First-principles data

clean Mo(110), (diisopropylamino)silane adsorbed on a full inhibitor layer of (dimethylamino)trimethylsilane (bound by SiMe3(NMe2) → SiC5H14N* + ½ H2; 2.0 per nm²), less one molecule per cell,, lateral cell area 1.54 nm², under 10 Pa of gas
functional: transition-state theory on optB88-vdW//r²SCAN+rVV10
remark: not checked against measurements; with estimated vibrations
log10 θeq of the intact molecule at 250 °C, neglecting reactions: 0.0

amorphous HfO2 with 6.7 OH per nm², Cl atom (bonded to Si, and to Hf of the surface) of intact adsorbed SiCl4, coverage 0.84 per nm²
functional: HSE06 ΔSCF on r²SCAN+rVV10 geometries
remark: not checked against measurements; one small patch, and a learned potential made the glass; at best metastable, as a reacted form is lower
ΔBE(Cl 2p3/2) vs. Cl bonded to Si in SiCl₄(g): -3.60 eV

rhombohedral IGZO [R3m], N-for-O substitution, substitutional site 3a, coordination number 3 with Ga ligands, mean bond length at the site 1.91 Å
functional: HSE06 hybrid DFT
shortest N–Ga separation, defect charge +1: 1.97 Å
nitrogen displacement from the lattice site in the +1 charge state: 0.03 Å
shortest N–Ga separation, defect charge 0: 1.93 Å
nitrogen displacement from the lattice site in the 0 charge state: 0.02 Å
shortest N–Ga separation, defect charge -1: 1.87 Å
nitrogen displacement from the lattice site in the -1 charge state: 0.09 Å

amorphous SiO₂ with 4.1 OH/nm², band of the antisymmetric C-H stretch of CH3 bonded to N (the 2nd highest in wavenumber of 3 such; one mode per cell) at the reacting site after the step O-H* + O-Hf(C5H5)(NMe2)2* → (O)2Hf(C5H5)(NMe2)* + HNMe2 (earlier: HfCp(NMe2)3 binds at O-H and loses NMe2 as HNMe2), cell covering 1.5 square nanometres
functional: rev-vdW-DF2
remark: such values missed their lab check in r2SCAN+rVV10; one small patch, and a learned potential made the glass; the product may have lower forms
harmonic wavenumber: 2982 cm^-1

diamond cubic Si [Fd-3m], Fe on Si's site, charge +1, spin 3/2, about Cs symmetry, nucleus: Si with 3 Si at 2.32 to 2.37 Å and 1 Fe at 2.39 Å, 2.39 Å from the atom with the most spin, mean of 2 alike
functional: PBEsol on HSE06 geometries
remark: not fully relaxed; another electronic state than HSE06's; may be spin-contaminated; not a gapped ground state in this method; sensitive to the k-mesh
spin density integrated over the atom's Voronoi cell: 0.004 electrons

TS for inward diffusion of H at Ru(0001), most weakly bound H adatom at a coverage of 10.5 atoms/nm² (6 per cell), the rest remaining adsorbed, between its most stable surface site and its most stable subsurface site within 2.15 Å of the surface
functional: rev-vdW-DF2
remark: the saddle leads to a state with another adatom moved
largest H-induced displacement of a host atom (all H atoms in the cell combined): 0.12 Å
H-induced host strain energy (supercell total for all H atoms): 0.29 eV

pristine Cu₂O(111), ordered monolayer of the phosphonic acid C18H39O3P (R-PO(OH)2 → RPO3H* + H*, R = octadecyl, H* on a surface anion)
functional: BEEF-vdW on rev-vdW-DF2 geometries
remark: this kind of calculation missed its lab check; a non-stoichiometric surface may be more stable; at one density or more, not every molecule is bonded to the surface; at one density or more, protons moved, so the layer isn't quite the equation's product; at one density or more, includes a rearrangement of the surface
most favorable packing density by energy per molecule (3.23 or 4.84): 3.23 molecules/nm²

β-Si3N4(0001) with 6.0 NH2 and 6.0 NH per nm², band of the symmetric N-H stretch of weakly hydrogen-bonded NH2 bonded to Si (5 modes per cell) at the reacting site before the step N-H* + Hf(NMe2)4 → N-Hf(NMe2)3* + HNMe2, 1.5 nm² cell
functional: DFT (PBEsol)
remark: such values missed their lab check in r2SCAN+rVV10
intensity-weighted mean harmonic frequency: 3367 cm^-1

gaseous In(SiMe3)Cl2, name: dichloro(trimethylsilyl)indium
functional: B2GP-PLYP-D3(BJ)//ωB97X-D3(BJ)
remark: not checked against measurements
vertical ionization energy: 9.44 eV
AIE: 8.68 eV
EA_v: 0.43 eV
EA (adiabatic): 1.49 eV
vertical detachment energy of the anion: 2.43 eV

the reaction 2 Ru(chd)(CO)3(g) + 9 SiH2Cl2(g) → Ru2Si3(s) + 2 C6H6(g) + 6 SiHCl3(g) + 6 CO(g) + 8 H2(g), chd: 1,3-cyclohexadiene
functional: ωB97M(2) with measured sublimation enthalpies and rev-vdW-DF2's formation energy of the solid
remark: the same calculation in ωB97M-V missed its lab check
change in enthalpy on reaction, ΔH, at 298 K: 0.20 eV

MoI₄ on Si-terminated hexagonal MoSi₂(101̄1)
functional: optB88-vdW//rev-vdW-DF2
remark: the same calculation in rev-vdW-DF2 missed its lab check on binding energies; the surface itself rearranges
harmonic Gibbs free energy of adsorption at 10 Pa and 200 °C: -1.88 eV
harmonic Gibbs free energy of adsorption at 10 Pa and 300 °C: -1.57 eV
harmonic Gibbs free energy of adsorption at 10 Pa and 400 °C: -1.27 eV

gas-phase reaction e + Zn(SiH₃)₂ → SiH₃⁺ + Zn(SiH₃) + 2e
functional: r²SCAN-D4//ωB97X-D3(BJ)
remark: not checked against measurements
thermodynamic threshold (T = 0 K): 11.03 eV

the gas-phase dissociation Ge(SiH3)2⁻ → Ge(SiH3)⁻ + SiH3
functional: ωB97M-V//ωB97X-D3(BJ)
remark: not checked against measurements
dissociation energy D_0: 2.86 eV

N_O near the a-HfO₂/a-InGaZn₄O₇ interface, depth in a-InGaZn₄O₇ = 6.7 Å, relative to interface 1
functional: TASK
remark: one site in one model; a metastable level in HSE06; the glass itself may hold the carrier; the same calculation in HSE06 missed its lab check
(0/-1) charge transition level above the a-InGaZn₄O₇ VBM: 0.75 eV

Ga-Zn-O in the amorphous phase (Ga:Zn at. ratio 1:1), O atom (bonded to 2 Ga and 1 Zn; 3.00 Å from the defect) at an O vacancy (charge 0; the missing O was bonded to 3 Ga; nearest metals Ga at 1.5 Å, Ga at 1.7 Å, Ga at 2.7 Å, Zn at 3.1 Å and Zn at 3.2 Å)
functional: r2SCAN meta-GGA
remark: such values missed their lab check; a learned potential made the glass
¹⁷O quadrupolar coupling constant C_Q: 4.69 MHz
quadrupole asymmetry parameter η: 0.47

the gas-phase dissociative electron attachment e⁻ + SiF3(OiPr) → SiF3⁻ + OiPr
functional: B2GP-PLYP-D3(BJ)//ωB97X-D3(BJ)
remark: not checked against measurements
thermodynamic threshold (T = 0 K): 3.17 eV